When CuAsS (lautite, Pna21) is measured, the density is 4.818 g/cm³ (calculated from X-ray cell). At the r2SCAN level, lautite (CuAsS) (space group Pnma) shows a ρ of 4.91 g/cm3, an energy relative to the most stable decomposition products of -13 meV per atom and a cohesive energy Ec of 3.47 eV atom⁻¹.
At the r2SCAN level, G-lanthanum disilicate (space group P21/c, no. 14) shows a crystal elongation from the Wulff construction of 1.13, a Wulff shape flatness of 1.41, a Wulff area ratio A_{hkl}/A_total for the dominant form of 24 %, a mean surface energy of the equilibrium morphology of 1.08 J/m², a nanoparticle formation energy (size 5 nm) of -3.358 eV atom⁻¹ and a sphericity of the Wulff shape of 0.91.
At the r2SCAN level, a Co5 Fe2 Ti1(201) slab (space group Pbam, no. 55) shows a γ_surf of 2.50 J/m².
According to r2SCAN, N31 Ni1 Si16 (space group R3, no. 146) has a mean atomic volume of 7.5 Å3/atom.
According to r2SCAN+rVV10, sulvanite-type Cu3TaSe4 (space group P-43m) has a ρ of 6.45 g/cm3 and a cohesive energy Ec of 4.51 eV atom⁻¹.
According to HSE06, Bi8Zn16NbV7O48 (space group P1) has a computed band gap of 4.06 eV.
At the r2SCAN level, C1 Hf1 V3 (space group Pnma, no. 62) shows a ρ of 8.89 g/cm3, an energy relative to the most stable decomposition products of 100 meV per atom, a cohesive energy Ec of 5.94 eV atom⁻¹ and a total DOS at the Fermi energy of 0.76 per eV per atom.
As measured, GaAs (F-43m) has a band gap of 1.35 eV (direct). At the DD-RSH-CAM level, cubic gallium(III) arsenide shows a bandgap calculated with the DD-RSH-CAM functional of 1.62 eV.
According to r2SCAN, a B4 Gd1 Mn1(211) slab (space group Pbam, no. 55) has a γ_surf of 2.18 J/m².
According to r2SCAN, a B2 Mo1 Nb2(201) slab (space group P4/mbm, no. 127) (remark: on (201), N next to Mo and Nb, H to B and Nb) has a r²SCAN barrier height ΔE‡ for dissociating adsorbed NH3 of 0.70 eV, a r2SCAN final-state (FS) energy of NH3 split into neighbouring adsorbates of -2.07 eV and a r2SCAN saddle-point energy for NH3 dissociation of -0.435 eV.
At the the study of adsorption in HSE06+D4 (starting from r2SCAN's structures) level, a zinc-blende magnesium selenide(110) slab shows a ΔE_ads of O (HSE06-D4) of 1.49 eV, a ΔE_ads of S (HSE06-D4) of 0.51 eV and an E_ads(O) − E_ads(S) (HSE06+D4) of 0.983 eV.
At the r2SCAN level, a Cr1 Nb3 S6(0001) slab (space group P6322, no. 182) shows a r2SCAN molecular adsorption energy of NH3 of -1.48 eV.
According to r2SCAN, a Co6 Ge1 Mn5(10-13) slab (space group P-3m1, no. 164) has a γ_surf of 2.27 J/m².
According to r2SCAN, Mg15 Nb1 O48 Si16 (space group Cm, no. 8) has a bulk elastic modulus of 223 GPa.
According to r2SCAN+rVV10, B4 C16 N16 W1 Zn1 (space group P-3m1, no. 164) (remark: the magnetic order is undecided) has a magnetic moment of 0.05 μB per atom.
According to r2SCAN, against HSE06's band edges, interstitial O in Al2SbP (space group I-42d) has an acceptor ionization energy of 0.76 eV and a deepest defect level measured from the nearest band edge of 0.86 eV.
Experimentally, ZnTa2O6 (Pbcn) has a band gap of 4.36 eV. According to r2SCAN, ZnTa2O6 (space group Pbcn) has a computed band gap of 4.29 eV.
At the r2SCAN level, a Hf2 N4 Zr1(100) slab (space group Fd-3m, no. 227) (remark: may be polar) shows a γ_surf of 2.31 J/m².
According to HSE06, Ac1 S1 Te2 (space group Cmcm, no. 63) has a computed band gap of 0.00 eV.
According to r2SCAN, Co1 Pr1 Sb2 (space group P4/nmm, no. 129) (remark: 4f moments left out) has a max. atomic moment of 1.41 Bohr magnetons, a μ_0M_s of 0.00 T, a modulus of the electron spin polarization P(EF) of 0.00 % and an energetic preference for ferromagnetism over the lowest-lying alternative ordering of -16 meV per magnetic atom.
At the r2SCAN level, CaAlSiH (space group P3m1) shows a ρ of 2.29 g/cm3, an energy relative to the most stable decomposition products of 5 meV per atom and a cohesive energy Ec of 3.64 eV atom⁻¹.
At the r2SCAN level, Mg1 O10 V5 (space group P-1, no. 2) shows a magnetic moment of 0.44 μB per atom.
At the PBEsol level, Al1 Cu1 Ti1 (space group Imma, no. 74) shows an enthalpy of formation of -0.32 eV atom⁻¹.
At the r2SCAN+rVV10 level, Ga1 Rb1 Te2 (space group I4/mcm, no. 140) shows a mean atomic volume of 33.5 Å3/atom.